DFT results

| Crystal | Symmetry | Theory | Remark | Highest phonon wavenumber at q = 0 (without LO–TO splitting) [cm⁻¹] |
|---|---|---|---|---|
| Ag8In | I4/mmm | GGA-PBEsol | without LO-TO splitting | 152 |
| O4PtTi | No. 109 | MACE-MPA-0+D3(BJ) (machine-learned potential) | without LO-TO splitting | 721 |